Calculations on the monoclinic AuCuHf4 (100) surface in C2/m (slab thickness = 17.2 Å) with revPBE yield a density of states within about 0.2 eV of the Fermi level of 1.151 states/eV per atom.
With PBEsol+D3, we obtain for AuCuSn2 in P-3m1 a density of states within about 0.2 eV of the Fermi level of 0.317 states/eV per atom.
Calculations on the cubic Pd (001) surface in Fm-3m (slab thickness = 5.8 Å) with GGA-PBEsol yield a density of states within about 0.2 eV of the Fermi level of 2.225 states/eV per atom.
Calculations on the rhombohedral AlNi (11-20) surface in R-3m (slab thickness = 6.8 Å) with DFT-LDA yield a density of states within about 0.2 eV of the Fermi level of 0.693 states/eV per atom.
With GGA-PBEsol, we obtain for the (10-10) surface of Zr2CAl MAX phase in P63/mmc (8.5 Å film) a density of states within about 0.2 eV of the Fermi level of 0.616 states/eV per atom.
With DFT-LDA, we obtain for CaHfNP in R3m a density of states within about 0.2 eV of the Fermi level of 0.165 states/eV per atom and a mean Fermi velocity of 5.804 10⁵ m/s.
With GGA-PBEsol, we obtain for the (010) surface of HfTiSi4 in Amm2 (3.6 Å film) a density of states within about 0.2 eV of the Fermi level of 0.930 states/eV per atom.
With GGA-PBEsol, we obtain for the MnP-type PdSi (001) surface (slab thickness = 12.1 Å) a density of states within about 0.2 eV of the Fermi level of 0.423 states/eV per atom.
Calculations on the trigonal CN2Zr3 (10-10) surface in P-3m1 (slab thickness = 11.3 Å) with RPBE yield a density of states within about 0.2 eV of the Fermi level of 0.317 states/eV per atom.
Calculations on the orthorhombic ScSi4Zr3 (100) surface in Imm2 (slab thickness = 3.8 Å) with DFT-LDA yield a density of states within about 0.2 eV of the Fermi level of 1.022 states/eV per atom.
With GGA-PBE, we obtain for the orthorhombic NiPdSi2 (010) surface in Pmc21 (slab thickness = 17.8 Å) a density of states within about 0.2 eV of the Fermi level of 0.422 states/eV per atom.
Calculations on trigonal NiPdSi in P3m1 with r2SCAN meta-GGA yield a density of states within about 0.2 eV of the Fermi level of 0.465 states/eV per atom.